Calculated properties

In2Sr3P4 (space group Pnnm), antisite In on the P sublattice, Wyckoff site 4g, x = 0.25, y = 0.83, z = 0
functional: r2SCAN+rVV10 with HSE06 band edges
unpaired electrons (charge +1): 1
unpaired electrons (charge -1): 1